We ran perturbation theory (r2SCAN) on tetragonal Li$_{2}$MgGeTe$_{4}$ in I-4 and found that its ε$_{∞}$ (AMSET input) is 6.1.
When orthorhombic Ta$_{2}$Pt$_{3}$Se$_{8}$ in Pbam is calculated with perturbation theory (r2SCAN), the ε$_{∞}$ (AMSET input) is 11.6.
We ran perturbation theory (r2SCAN) on Mg2SnGeAs4 in I-4 and found that its ε$_{∞}$ (AMSET input) is 9.9.
We ran perturbation theory (r2SCAN) on hexagonal ordered InTe$_{0.5}$Se$_{0.5}$ in P-6m2 and found that its ε$_{∞}$ (AMSET input) is 8.4.
When orthorhombic Sr$_{2}$CaP$_{2}$ in Cmc2$_{1}$ is calculated with perturbation theory (r2SCAN), the ε$_{∞}$ (AMSET input) is 6.4.
We ran perturbation theory (r2SCAN) on tetragonal Cu$_{2}$AlBSe$_{4}$ in I-4 and found that its ε$_{∞}$ (AMSET input) is 7.8.
When monoclinic Zn$_{2}$Si$_{2}$SbP$_{3}$ in C2 is calculated with perturbation theory (r2SCAN), the ε$_{∞}$ (AMSET input) is 10.9.
When Cu2InAlO4 in P-3m1 is calculated with perturbation theory (r2SCAN), the ε$_{∞}$ (AMSET input) is 5.1.